Simulation summary

With DFT-r2SCAN, we obtain for Bi$_2$LuLi$_3$ in I$\bar{4}$2d a total magnetic moment per atom of 0.0 μB per atom.

Calculations on InZn$_2$LiSe$_4$ in Pmn2$_1$ with DFT-r2SCAN yield a total magnetic moment per atom of 0.0 μB per atom.

With r2SCAN+rVV10, we obtain for Bi$_2$ZnSr$_2$ in Pmmn a total magnetic moment per atom of 0.0 μB per atom.

Calculations on Al$_2$Fe$_3$Si$_3$O$_{12}$ in Cc with r2SCAN+U (remark: the magnetic order is undecided) yield a total magnetic moment per atom of 0.0 μB per atom.